Computed values

Ag2SiS3 (Cc) (-3% uniaxial strain along [010], other dimensions held) was studied in AM05, where its computed smallest direct gap equals 1.568 eV.
Within r2SCAN meta-GGA, Ni2CuSi (I4/mmm) is found to have a density of states within about 0.2 eV of the Fermi level of 0.494 states/eV per atom and a mean Fermi velocity of 5.313 10⁵ m/s.